Simulation summary

r²SCAN predicts that Au2Sb4Te3 [P-3m1] has a density of 8.49 g/cm³, an energy above competing phases of 98 meV/atom, a cohesive energy of 2.66 eV/atom and a states at Fermi level of 0.40 per eV per atom.

r²SCAN predicts that ScBe [Cmcm] has a density of 2.68 g/cm³, a cohesive energy of 3.92 eV/atom and a states at Fermi level of 0.817 per eV per atom.

r²SCAN predicts that CaMgHg2 [Fm-3m] has a density of 8.27 g/cm³, an energy above competing phases of -18 meV/atom, a cohesive energy of 1.64 eV/atom and a states at Fermi level of 0.47 per eV per atom.

r²SCAN gives ScSn4 [Cmmm] a density of 6.79 g/cm³, a cohesive energy of 3.63 eV/atom and a states at Fermi level of 0.464 per eV per atom.